DFT results

mBEEF run on Cd6Zn4SeSTe8 (space group P1) (remark: doubtful: it includes the strain energy of another functional's geometry) finished: ΔH_mix relative to Zn2Cd3SeTe4 (Cm) and Zn2Cd3STe4 (Cm) = 0.170 meV atom⁻¹